When NbTiBa2O6 in P4/mmm (-2% uniaxial deformation along [100]) is calculated with SevenNet-0 (machine-learned potential), the energy relative to the unstrained structure is 3.880 meV/atom and the applied uniaxial stress (σ > 0 for tension) is -4.570 GPa. We ran r2SCAN+rVV10 on MoNb2Ti2C5 in R-3m and found that its atomic volume is 10.6 A^3/atom.